Simulation summary

Calculations on an Al atom (bonded to 4 O at 1.76 to 1.86 Å; 2.1 Å from the defect's centre; 2.2 Å into the amorphous Al2O3 from the interface at the Ga face (0001) of GaN) at an O vacancy with added 2 H (charge +2; 0.9 Å into the amorphous Al2O3 from the interface at the Ga face (0001) of GaN) in a stack of Al₂O₃/GaN(0001) with DFT-HSE06 (remark: one small model of the interface; the glass has partly ordered) yield a q_Al (IAO, ground state) of 1.32 e.
Calculations on an Al atom (bonded to 4 O at 1.81 to 2.06 Å; 1.7 Å from the defect's centre; at the interface) at an O vacancy (charge -2; 0.5 Å into the amorphous HfO2 from the interface) in a stack of amorphous HfO2 on amorphous Al2O3 with DFT-HSE06 (remark: one small model of the interface; includes a wider rearrangement of the stack) yield a q_Al (IAO, ground state) of 0.88 e.
With DFT-HSE06, we obtain for an Al atom (bonded to 4 O at 1.78 to 1.91 Å and 1 Al at 2.75 Å; 1.8 Å from the defect's centre; 4.0 Å into the amorphous Al2O3 from the interface) at an O vacancy (charge 0; 2.6 Å into the amorphous Al2O3 from the interface) in a stack of amorphous Al₂O₃ film on a β-Ga₂O₃(2̄01) substrate (remark: one small model of the interface; the glass has partly ordered) a q_Al (IAO, ground state) of 1.09 e.
Calculations on an Al atom (bonded to 5 O at 1.79 to 2.05 Å; 2.1 Å from the defect's centre; 2.0 Å into the amorphous Al2O3 from the interface) at an O vacancy (charge +2; 2.8 Å into the amorphous Al2O3 from the interface) in a stack of Al₂O₃ on (001) silicon with DFT-HSE06 (remark: one small model of the interface; includes a wider rearrangement of the stack) yield a q_Al (IAO, ground state) of 1.35 e.
With DFT-HSE06, we obtain for an Al atom (bonded to 3 N at 1.85 to 1.86 Å; 2.0 Å from the defect's centre; 3.5 Å into the Al0.25Ga0.75N from the interface at the N face (000-1) of GaN) at an N vacancy (charge +1; 4.1 Å into the Al0.25Ga0.75N from the interface at the N face (000-1) of GaN) in a stack of pseudomorphic Al₀.₂₅Ga₀.₇₅N/GaN(0001) (remark: one small model of the interface; the alloy is an ordered stand-in) a q_Al (IAO, ground state) of 0.99 e.
With DFT-HSE06, we obtain for an Al atom (bonded to 4 O at 1.77 to 1.90 Å and 1 F at 1.96 Å; bonded to the added F; 1.8 Å into the amorphous Al2O3 from the interface at the Ga face (0001) of Al0.25Ga0.75N) at a Ga dangling bond (backed by three N) with added F (charge 0; 0.2 Å into the Al0.25Ga0.75N from the interface at the Ga face (0001) of Al0.25Ga0.75N) in a stack of Al₂O₃/Al₀.₂₅Ga₀.₇₅N(0001) (remark: one small model of the interface; the glass has partly ordered) a q_Al (IAO, ground state) of 1.34 e.